Formula & Space group & System & Theory & Remark & Unoccupied surface-state depth (E$_{c}$ − E$_{ss}$) [eV] & Isotropic surface stress f (tensile positive) [N/m] \\
\hline
Sr2Ag(AsO4)2 & C2/m & (310) surface, ending in 2 O over O & r2SCAN & - & 0.62 & 0.8 \\
monoclinic NdKGeS$_{4}$ & P2$_{1}$, #4 & (10$\bar{4}$) facet, terminated by K (out of K$_{2}$Nd$_{2}$Ge$_{2}$) over S, a half-occupied layer of K$_{2}$Nd$_{2}$Ge$_{2}$, 3 S, S, 3 S, KNd$_{2}$Ge$_{2}$ (out of K$_{2}$Nd$_{2}$Ge$_{2}$) and 3 S & r2SCAN+rVV10 & 4f levels left out & 0.24 & 0.0 \\
orthorhombic ZnKPO$_{4}$ & Pna2$_{1}$, #33 & (100) facet, terminated by a half-occupied layer of K over O, Zn, PO, 2 O, 2 O, PO, Zn, O, 2 K and O & r2SCAN & - & 0.22 & 0.1 \\
orthorhombic MoZnTeO$_{6}$ & P2$_{1}$2$_{1}$2, #18 & (013) facet, terminated by a half-occupied layer of O over a half-occupied layer of Te, O (out of ZnO$_{2}$), a half-occupied layer of O, Mo, O, O, a half-occupied layer of O, ZnO (out of ZnO$_{2}$), a half-occupied layer of Te, ZnO$_{2}$, a half-occupied layer of O and Mo & r2SCAN+rVV10 & - & 0.26 & 0.3 \\
beta-Cu2P2O7 & C2/m & (11-1) surface, ending in O over O & r2SCAN & - & 0.70 & 1.9 \\
TaBO4 & I41/amd & (101) surface, ending in BO over O & r2SCAN & - & 0.32 & 3.5 \\
Zn2MnTa2O8 & C2/c & (110) surface, ending in Zn (out of ZnO) over O, O (out of ZnO) and Mn & r2SCAN+U & - & 0.70 & 0.6 \\
tetragonal Be$_{4}$Te$_{3}$Se & P$\bar{4}$m2, #115 & (114) facet, terminated by Be$_{4}$Te$_{3}$Se over Be$_{4}$Te$_{3}$Se & r2SCAN & - & 0.27 & 0.5 \\
orthorhombic BaSi$_{6}$ON$_{8}$ & Imm2, #44 & (010) facet, terminated by 2 N over N & r2SCAN & - & 0.58 & 0.7 \\
Ca3Mn2O6 & I4/mmm & (101) surface, ending in MnO over O & r2SCAN+U & - & 0.36 & 1.5 \\
Li2CuW2O8 & P-1 & (2-10) surface, ending in O (out of CuO4) over LiO2, W, CuO3 (out of CuO4) and W & r2SCAN & - & 0.30 & 0.9 \\
orthorhombic MgCl$_{2}$·H$_{2}$O & Pnma, #62 & (001) facet, terminated by H over O & r2SCAN+rVV10 & - & 0.24 & 0.0 \\
tetragonal Sr$_{4}$As$_{2}$O & I4/mmm, #139 & (103) facet, terminated by a half-occupied layer of Sr over As & r2SCAN+rVV10 & - & 0.71 & 0.1 \\
tetragonal BeCu$_{2}$SiS$_{4}$ & I$\bar{4}$2m, #121 & (102) facet, terminated by BeCu2SiS4 over BeCu2SiS4 & r2SCAN & - & 1.22 & 0.6 \\
CuInCr4S8 & F-43m & (110) surface, ending in S over CrS and CuInCr2S4 & r2SCAN & - & 0.36 & 0.1 \\
triclinic copper ruthenium fluoride (CuRuF$_{6}$) & P$\bar{1}$, #2 & (10$\bar{1}$) facet, terminated by a half-occupied layer of F over 2 F and CuRu & r2SCAN & - & 0.10 & 1.6 \\